GaSb (F-43m) with Si replacing 3.12% of the Ga atoms (5.5×10²⁰ cm⁻³), ordered neutral dopants, r2SCAN+rVV10 lattice parameters of the pristine host, spin-orbit coupling neglected; r²SCAN (remark: the same calculation in HSE06 missed its lab check); BM shift (undoped host, RBA, same electron density n): 0.592 eV; rigid-band conductivity effective mass of the pure host at the same free-electron density: 0.171 m_e; bare plasma frequency ωp of the pristine host under rigid-band n-type doping to the same carrier density: 2.11 eV
GaAs (F-43m) with Ca replacing 1.56% of the Ga atoms (3.4×10²⁰ cm⁻³), periodically repeated neutral dopants, lattice constants fixed at the undoped r2SCAN values, no SOC; TASK on r2SCAN geometries (remark: the same calculation in HSE06 missed its lab check); blue shift of the absorption edge: 0.223 eV; hole optical mass: 0.530 m_e; bare plasma energy: 0.945 eV
Ge (Fd-3m) doped with 0.781 at.% substitutional Be (3.4×10²⁰ cm⁻³), neutral dopants in a periodic supercell, undoped r2SCAN lattice parameters, without SOC, CBM taken at L; r²SCAN (remark: the same calculation in HSE06 missed its lab check); optical bandgap increase with EF lowered rigidly in the undoped host bands to give the same hole count: 0.637 eV; optical effective mass m*_opt (undoped host, rigid bands, same hole concentration): 0.287 m_e; unscreened plasma frequency ħω_p (rigid-band model of the undoped host, same hole density): 1.81 eV
Ge (Fd-3m) doped with 1.56 at.% substitutional Cd (6.8×10²⁰ cm⁻³), neutral dopants in a periodic supercell, undoped r2SCAN lattice parameters, without SOC, CBM taken at L; LAK on r2SCAN geometries (remark: the same calculation in HSE06 missed its lab check; the band is ill-defined at some k-points; the Fermi level is uncertain); blue shift of the absorption edge: 0.550 eV